Calculated properties

1. Fe1 Ta1 Ti2 in Ama2: HSE (remark: doubtful: the cells may differ in a second way, such as a distortion that only some of them made, so their differences needn't come from the stated change) energy of mixing from Ta3Fe and Ti3Fe in the Pm-3n structure -72.79 meV/atom